Simulation summary

Formula; Method; Remark; Common logarithm of the desorption rate coefficient k_des in s⁻¹ at 200 °C; Common logarithm of the desorption rate coefficient k_des in s⁻¹ at 300 °C; Common logarithm of the desorption rate coefficient k_des in s⁻¹ at 400 °C
Al(CH3)F2 on Mo(111); detailed balance with unit sticking on rev-vdW-DF2; this method missed its lab check on binding energies; -13.5; -8.0; -4.2